DFT results

At the PBE0@PBE level, BaSrHf2O6 [P4/mmm] (+1% strain applied along the [001] axis) shows a theoretical Eg (direct) of 6.375 eV.
According to PET-MAD-S 1.6 (machine-learned potential), zinc-blende niobium(III) nitride [F-43m] has an energy relative to the WC-type phase of 479.8 meV atom⁻¹.
According to r²SCAN, RuCo3Si8 [R-3m] (at 8 GPa) has an average DOS within approximately ±0.4 eV of the Fermi level of 0.304 states/eV per atom.
According to GGA-PBE, SnSiC2 [P3m1] (P3m1 configuration, 12% heteroatomic pairs) has a volume of 13.4 Å³ per atom.
According to GGA-PBEsol, ZrWTaC3 [P3m1] has an average DOS within approximately ±0.2 eV of the Fermi level of 0.342 states/eV per atom.
According to MACE-MPA-0 (machine-learned potential), Ga3AlO6 [Cm] has a formation energy of -2.29 eV/atom.
According to HSE06, an ultrathin sheet of tungsten(IV) sulfide (WS2) (biaxial strain ε∥ = -2%) has a theoretical Eg (direct) of 2.767 eV.
At the TASK level, Ge3C5 [Cm] (remark: doubtful) shows a harmonic mean of the directional hole effective masses of 0.355 m0.